| Compound | Space group | System | Theory | Remark | Result |
|---|---|---|---|---|---|
| bare Ru(0001) | - | band of the skeletal bend at C bonded to O and W (mixed with the skeletal bend at C bonded to O, two Ru and W; skeletal bend at W bonded to five C and four Ru; the lower in wavenumber of 2 such; 2 modes per cell) at the reacting site before the step W(CO)5* → W(CO)4* + CO* (earlier: W(CO)6 dissociates at its bond to CO), 1.0 nm² cell | rev-vdW-DF2 | such values missed their lab check in r2SCAN+rVV10 | intensity-weighted centroid of the harmonic frequencies 357 cm⁻¹ |
| Ru2Al3 | I4/mmm | Re impurity, element-rich limits at μ_i = μ_i(pure element) or where a vacancy formation energy reaches zero, other compounds neglected | RPBE on r2SCAN geometries | the same calculation in r2SCAN missed its lab check | equilibrium activation energy Q for diffusion via Ru vacancies in the Ru-rich limit, measured from its lowest-energy site 6.08 eV; equilibrium E_a for Al-vacancy-assisted diffusion from the ground-state site, Ru-rich 2.46 eV; equilibrium E_a for Ru-vacancy-assisted diffusion from the ground-state site, Al-rich 3.21 eV; equilibrium activation energy Q for diffusion via Al vacancies in the Al-rich limit, measured from its lowest-energy site 5.20 eV |
| Ni(tmeda)Cl2(ads) + AlH2(ads) → Ni(tmeda)Cl(ads) + AlH2Cl(ads) on Ni2Al3(10-11) with Al termination | - | tmeda: tetramethylethylenediamine | rev-vdW-DF2 | this method missed its lab check; a lower path, on which other bonds change too, may exist | ΔE‡ from the separately adsorbed reactants 0.59 eV |
| monoclinic ZrO2 | P21/c | Ta_{Zr}–Cl_{O} complex, charge -1, spin 1/2, on the O site with 3 Zr at a mean 2.09 Å, about C1 symmetry, nucleus: O with 3 Zr at 2.08 to 2.27 Å and 1 Ta at 2.16 Å, 2.16 Å from the atom with the most spin | r2SCAN on HSE06 geometries | this charge is never the stable one; in a test radical the isotropic part was over 25% off the all-electron value | Fermi contact hyperfine coupling a_iso of ¹⁷O -3.06 MHz; axial component of the ¹⁷O hyperfine tensor, (A∥ − A_iso)/2 -3.77 MHz |